Crystal & Symmetry & Case & Functional & Remark & Result \\
\hline
non-crystalline In–Ga–Zn oxide with [In]:[Ga]:[Zn] = 5:1:6 & - & In atom (bonded to 6 O; 3.40 Å from the defect) at an O vacancy (charge +2; the missing O was bonded to 4 Zn; nearest metals Zn at 2.5 Å, Zn at 2.6 Å, Zn at 2.6 Å, Zn at 2.9 Å and Zn at 3.0 Å) & HSE06 on r2SCAN geometries & such values missed their lab check, which had only other elements; a learned potential made the glass & C_Q (e²qQ/h) of ¹¹⁵In -239 MHz \\
TiSi2 & Cmcm & I migration by the interstitial mechanism, at rest I takes a site of Si and pushes that atom out, in the fastest direction, along [001] & RPBE + harmonic transition-state theory on rescaled r2SCAN geometries and vibrations & not checked against measurements; the lowest interstitial has a host atom off its site, which may take a high barrier to reach; the small cell strains the interstitial, raising its energy; the small cell strains the saddle, raising its energy; a lower path may have been missed; most of the impurity would be trapped at vacancies, so a measured diffusivity would be lower; reaching this path from the most stable site may cost more & common logarithm of the diffusion constant in m² s⁻¹ at 100 °C -35.3; common logarithm of the diffusion constant in m² s⁻¹ at 400 °C -22.6; common logarithm of the diffusion constant in m² s⁻¹ at 800 °C -16.8; apparent activation energy of the diffusion coefficient at 400 °C 2.11 eV; base-10 logarithm of the Arrhenius prefactor for diffusion in m²/s at 400 °C -6.9 \\
CuAu-I ordered InGaAs$_{2}$ & P-4m2, #115 & zinc–hydrogen defect pair (Zn$_{Ga}$–H$_{i}$), ordered alloy, lowest-energy configuration for each charge state & DFT-HSE06 & not checked against measurements & change in defect formation energy at -1.5% volumetric strain under hydrostatic deformation, charge state 0 71 meV; change in defect formation energy at +1.5% volumetric strain under hydrostatic deformation, charge state 0 -70 meV; change in defect formation energy at -2% biaxial strain in the (001) plane for charge state 0 131 meV; change in defect formation energy at +2% biaxial strain in the (001) plane for charge state 0 -144 meV; formation energy at -1% strain under uniaxial stress along [100] (tetragonal axes) relative to the unstrained crystal, charge state 0, energetically most favourable orientation 17 meV; formation energy at +1% strain under uniaxial stress along [100] (tetragonal axes) relative to the unstrained crystal, charge state 0, energetically most favourable orientation -53 meV \\
monoclinic ZrO$_{2}$ & P2$_{1}$/c, #14 & gallium–nitrogen defect pair (Ga$_{Zr}$–N$_{O}$), charge -1, spin 1/2, on the O site with 3 Zr at a mean 2.09 Å, about C1 symmetry, nucleus: Zr with 6 O at 2.05 to 2.30 Å and 1 N at 2.21 Å, 2.21 Å from the atom with the most spin & r2SCAN on HSE06 geometries & this charge is never the stable one & ⁹¹Zr quadrupole coupling constant C$_{Q}$ -24.3 MHz; integrated spin magnetization in the atom's Voronoi volume -0.010 electrons \\
BN & - & PKA on the B sublattice, hexagonal BN structure, bonded to 3 N, 192-atom cell at 0 K, at r2SCAN+rVV10's lattice, kicked about 3° off [11-20], 33° from pointing at a bonded neighbour, on a line that passes 0.1 Å from the B atom 2.5 Å ahead & r2SCAN molecular dynamics & not checked against measurements; from the kinematics of one head-on collision with a free atom & minimum xenon ion kinetic energy to reach the recoil threshold for any stable defect 276 eV; minimum electron kinetic energy to reach the recoil threshold for any residual lattice damage 296 keV \\
GaAs & F-43m & As vacancy at the Ga core of the perfect 60° dislocation, Burgers vector 1/2⟨110⟩, line along ⟨110⟩, glide plane (111), core structure: glide set, with a 5/7 ring and a single period, one defect per 16.0 Å of line & DFT-r2SCAN & - & lowest-energy site to core center distance (q = -1) 3.2 Å; ΔV/V (Voronoi) of its most favorable site in the clean core (q = -1) -5.9 % \\
(100)-oriented Si$_{0.5}$Ge$_{0.5}$ with a bare surface (tilted dimers, p(2×2) superstructure) & - & Br atom (bonded to Si of the surface) of reacted HBr (split into Br (on Si) and H (on Ge)), adsorbed at an areal density of 0.82/nm² & r2SCAN on r2SCAN+rVV10 geometries & one random arrangement of the alloy; other products may be lower & Bader effective charge of bromine in the ground state -0.68 e; Bader charge on core-ionised Br, counting the hole's positive charge 0.02 e; increase in the adsorbate's Bader electron population with the core hole (an overestimate of the charge transfer) 0.30 \\
aqueous conversion of [In(C3H4N2)2(OH)(H2O)3]²⁺ (octahedral, singlet, ligand bound by 2 ring N, protonated at ring N ×2) to [In(C3H4N2)2(OH)(H2O)4]²⁺ (pentagonal bipyramidal, singlet, ligand bound by 2 ring N, protonated at ring N ×2) & - & balanced by liquid water; ligand, in any protonation state: pyrazole & ωB97M-V/SMD//B3LYP-D4 with no outer waters & not checked against measurements & ΔG°(25 °C) 18.3 kJ mol⁻¹ \\
Ti$_{2}$N & P4$_{2}$/mnm, #136 & gallium substituting for nitrogen & optB86b-vdW on r2SCAN geometries & not checked against measurements & heat of solution of gallium (references: bulk Ga, N$_{2}$) 6.89 eV \\
amorphous CaMgSi$_{2}$O$_{6}$ network & - & reaction Mg-O + NH3 → Mg-NH2 + H-O of one molecule with one Mg-O bond, at one 1.97 Å bond picked for a low product, with the attacked Mg bonded to 4 O, and the leaving O to 1 Si and 2 Mg at angles of 112° and 125° to the bond, before the molecule comes & r2SCAN+rVV10 & a learned potential made the glass & Bader charge on the attacked Mg atom 1.68 e; leaving O Bader charge -1.64 e \\
the second intermediate in the aqueous cleavage of the Si-N bond of Si(NH2)2(OH)-NHSiH3 (a cluster model of silicon nitride) by HF with acetic acid & - & 3 further explicit waters, etchant at 1 mol/L, its parts already together, associative path; at this point: adduct & B3LYP-D4/C-PCM & - & angle subtended at the central atom by the added group and the leaving group 91 degrees \\
single H adatom on the V(110) surface & - & - & DFT-PBEsol & - & shortest distance to an V atom at the most stable adsorption site 1.88 Å; height above the topmost atom of the clean surface at the most stable adsorption site 1.10 Å; Bader charge at the preferred adsorption site -0.55 e; adatom spin moment magnitude (Hirshfeld) at the preferred adsorption site 0.00 Bohr magnetons \\
Ti$_{2}$AlC & P6$_{3}$/mmc, #194 & calcium substituting for aluminum & optB86b-vdW on r2SCAN geometries & not checked against measurements & defect formation energy of dissolved Ca, chemical potentials fixed by bulk Ca and bulk Al 2.15 eV \\
α-cristobalite SiO2(101) with 4.9 single silanols per nm² & - & reaction O-SiH(NMe2)(OH)* + H2O → O-SiH(OH)2* + HNMe2 (co-reactant's ligand exchange; following O-H* + SiH(NMe2)3 → O-SiH(NMe2)2* + HNMe2 and then O-SiH(NMe2)2* + H2O → O-SiH(NMe2)(OH)* + HNMe2; the grafted Si is bonded to one O of the surface), 1.63 nm² cell & HSE06-D3(BJ)//r2SCAN+rVV10 with a ωB97M-V cluster correction & r2SCAN+rVV10 missed its lab check on barriers; a higher saddle may lie on the way; the path ends above the lowest product, and the step's own rise may be far lower & overall energy barrier including desorption (largest rise from any state to a subsequent one) 0.85 eV \\
the gas-phase protolysis NbCl4F + HF → NbCl3F2 + HCl & - & - & CCSD(T)//ωB97X-D3(BJ) & the same calculation in ωB97M-V missed its lab check on transition metals' reaction enthalpies & enthalpy of reaction at 298 K -26.6 kJ mol⁻¹ \\
SiH(CH$_{3}$)$_{3}$(ads) → SiH(CH$_{3}$)$_{2}$(ads) + CH$_{3}$(ads) on F-covered Ru(0001), initial F coverage 11.8 atoms nm⁻² & - & slab cell with a surface area of 1.02 nm² & harmonic transition-state theory on RPBE//rev-vdW-DF2 & only an estimate, as no saddle converged; may be too fast, as any rise to the separated fragments isn't counted; the reactant is unbound in this method, so this means little & 200 °C forward rate constant, log10(k/s⁻¹) -18.2; 300 °C forward rate constant, log10(k/s⁻¹) -13.1; 400 °C forward rate constant, log10(k/s⁻¹) -9.5 \\